At the r2SCAN+rVV10 level, the reaction Si-O + H2 → Si-H + H-O of one molecule with one Si-O bond in amorphous ZrSiO4 (at one 1.65 Å bond picked as typical, with the attacked Si bonded to 4 O, and the leaving O to 1 Si and 2 Zr at angles of 98° and 139° to the bond) (remark: barely checked against measurements; a learned potential made the glass; probably about 0.2 eV too low, to judge by coupled cluster on molecules; the search is unsure in glasses with a metal; the attacked bond doesn't fully break) shows a transition-state energy (relative to the free gas and the empty glass) of 2.50 eV.

At the ωB97M-V//ωB97X-D3(BJ) level, the ligand redistribution Rh(CH3)3F3(g) + Al(CH3)3(g) → Rh(CH3)4F2(g) + Al(CH3)2F(g) (remark: not checked against measurements; a species has a lower, rearranged form) shows a reaction enthalpy at 298 K of -188.9 kJ/mol, a Gibbs energy of reaction at 100 °C and 1 bar of -183.1 kJ/mol, a Gibbs energy of reaction at 200 °C and 1 bar of -181.9 kJ/mol, a Gibbs energy of reaction at 300 °C and 1 bar of -180.6 kJ/mol and a Gibbs energy of reaction at 400 °C and 1 bar of -179.3 kJ/mol.

At the DD-PBE0 on HSE06 geometries level, the H–W complex (H_i–W_Hf) in baddeleyite-type hafnium oxide (charge -1, spin 1, about C1 symmetry, nucleus: Hf with 7 O at 2.03 to 2.27 Å, 3.3 Å from the atom with the most spin) shows a net spin on the atom (in its Voronoi cell) of 0.005 electrons.

According to r²SCAN, Ga on In's site next to Si on In's site in bixbyite In2O3 in Ia-3 (charge +1, C1 symmetry, local vibrational mode: the highest of 4 found about its light atoms, mainly a stretch of O-Si) has a share of the mode's kinetic energy (on an O 1.67 Å from the defect's Si) of 0.66, a share of the mode's kinetic energy (on the defect's Si) of 0.27, a share of the mode's kinetic energy (on an O 1.70 Å from the defect's Si) of 0.02 and an angle of the motion from a ⟨111⟩ direction (for the defect's Si) of 16 degrees.

According to harmonic transition-state theory on r2SCAN+rVV10//rev-vdW-DF2, the reaction Ni(iPr-amd)2* → Ni(CH3CH(CH2)NC(CH3)NCH(CH3)CH3)(iPr-amd)* + H* on Al/Ni-terminated NiAl(110) precovered with 2.4 CH3 per nm² (1.64 nm² cell, iPr-amd: N,N'-diisopropylacetamidinate) (remark: the same calculation in rev-vdW-DF2 missed its lab check on clean surfaces' barriers; any barrier to entering the layer is left out; DFT didn't follow the whole path; may be too fast, as any rise to the separated fragments isn't counted) has a log10 of the reaction probability per collision from the gas (300 °C, if the layer doesn't block it) of 0.0.

At the r²SCAN level, a Zn atom (bonded to 4 O; 3.64 Å from the defect) at an O vacancy holding two H (charge 0; as two H on metals; the missing O was bonded to 2 In and 2 Zn; nearest metals In at 2.1 Å, Zn at 2.2 Å, Zn at 2.4 Å, In at 2.8 Å and Zn at 3.0 Å) in amorphous In-Zn oxide (In:Zn = 1:2) (remark: such values missed their lab check; a learned potential made the glass; includes a lasting rearrangement of the glass; the sign means little, as η is near 1) shows a quadrupole coupling C_Q of ⁶⁷Zn of 12.1 MHz and a field-gradient asymmetry η of 0.99.

At the r2SCAN+rVV10 level, the reaction Cd(HCOO)2* → Cd vacancy + Cd(HCOO)2(g) at a top Cd atom (originally bonded to 7 F) on CdF2(111) (surface area of 1.50 nm² per cell) (remark: not checked against measurements; a state may be metastable) shows a desorption energy of the etch product of 4.48 eV.

At the r2SCAN molecular dynamics level, the recoil ejection of Ga from the surface of clean GaN(10-10) (Ga sitting 0.82 Å below the top atom, 4-fold coordinated to substrate N, kicked straight out along the normal, lateral cell area 0.99 nm², 0 K) (remark: not checked against measurements) shows a threshold recoil energy of 13.8 eV and a ratio of the threshold recoil energy to the frozen-atom removal energy of 1.30.

At the r2SCAN+rVV10 level, Pca2₁ Hf0.5Zr0.5O2 with Y on 6.25% and Ta on 6.25% of the cation sites ((001) layer under equibiaxial strain of 0%, one Hf14Zr14Y2Ta2O64 special quasi-random cell, domain-wall-free polarization reversal through the tetragonal phase) shows a volume per cation site (at the transition state) of 33.76 Å³ and a theoretical band gap (at the transition state) of 4.35 eV.

At the r2SCAN+rVV10//rev-vdW-DF2 level, Si2H6(ads) → 2 SiH3(ads) on Ti5Si3(0001) with Si/Ti termination (remark: not checked against measurements; run without spin, with rev-vdW-DF2's change with spin added; the program warned about an electronic state) shows a reaction energy (each species adsorbed separately) of -1.85 eV.

At the LAK on r2SCAN geometries level, an In atom (bonded to 6 O; 3.57 Å from the defect) at an O vacancy (charge 0; the missing O was bonded to 1 In and 2 Ga; nearest metals In at 1.4 Å, Ga at 1.8 Å, Ga at 2.3 Å, In at 3.5 Å and In at 3.5 Å) in amorphous indium gallium zinc oxide with an atomic ratio of In:Ga:Zn = 3:1:1 (remark: such values missed their lab check, which had only other elements; a learned potential made the glass; it may ionize in a larger cell) shows a quadrupole coupling C_Q of ¹¹⁵In of 168 MHz.

According to DD-PBE0 on HSE06 geometries, Bi at the Ga position (Bi_Ga) in beta-gallium oxide (charge +1, spin 1/2, on the Ga site with 6 O at a mean 2.00 Å, about Cs symmetry, nucleus: Bi with 6 O at 2.14 to 2.25 Å, part of the defect and with the most spin) has a net spin on the atom (in its Voronoi cell) of 0.217 electrons.

At the HSE06 on r2SCAN geometries level, an In atom (bonded to 5 O and 1 H; to 5 O without the defect; 2.10 Å from the defect) at two interstitial H from a split H2 (charge 0; as one H on metal and a hydroxyl; the metals nearest to either H are Zn at 1.7 Å, In at 2.1 Å, Zn at 2.5 Å, Zn at 2.5 Å and In at 2.7 Å) in a-InGaZnO4 model prepared by cooling at 270 K/ps (remark: such values missed their lab check, which had only other elements; a learned potential made the glass) shows a quadrupole coupling C_Q of ¹¹⁵In of 205 MHz.

At the rev-vdW-DF2 level, an ordered monolayer of the alkyne C12H5F17 (R-C≡CH → RCC* + ½ H2, R = 1H,1H,2H,2H-perfluorodecyl) on clean iridium (111) surface (Γ = 2.24 molecules nm⁻², 1/cell) (remark: not checked against measurements) shows a work function of the uncoated surface of 5.79 eV.

According to HSE06 band edges on the r2SCAN+rVV10 line-up, a short-circuited Ir(111)/Hf0.5Zr0.5O2(111)/Ir(111) capacitor with the film in the ferroelectric Pca2_1 phase (6 cation planes thick, ordered alloy, fcc Ir strained to fit the film, abrupt single-domain model, polarization counted from cubic fluorite, with 1/2 H added for each outermost cation at its top interface, polarized toward the top interface) (remark: this method missed its lab check) has an electron barrier (interface that the polarization points away from) of 2.53 eV, an electron barrier (interface that the polarization points toward) of 2.44 eV, a hole barrier (interface that the polarization points away from) of 3.23 eV and a hole barrier (interface that the polarization points toward) of 3.32 eV.

According to rev-vdW-DF2, H abstraction from HCOOH* forming HCOO* and H* on Rh(211) functionalized with 1.7 acac per nm² (1.78 nm² cell, acac: acetylacetonate) (remark: this method missed its lab check on clean surfaces' barriers) has an activation barrier from the adsorbed reactant of 0.29 eV and a reverse activation barrier from the separately adsorbed products of 1.18 eV.